- B2 nickel monoaluminide, +0.75% biaxial strain in the (001) plane: MACE-MPA-0 (machine-learned potential) E(ε) − E(0) 0.672 meV atom⁻¹, avg. in-plane stress (+ = tension) 1.208 GPa
- NiCrO4 [Cmcm], +1.6% biaxial strain in the (001) plane, other dimensions held: LDA mean nearest-neighbour (NN) spacing 1.698 Å, min. Ni–1NN distance 1.882 Å, largest Ni–ligand distance in the first coordination shell 1.988 Å